When Ta(NMe2)5 adsorbed on Ru(0001), with a quarter layer of O in hcp hollows (2×2) (coverage 0.99 per nm², intact) is calculated with r2SCAN+rVV10, the net Bader charge on the adsorbate is 0.24 e and the work function change on adsorption is -1.72 eV.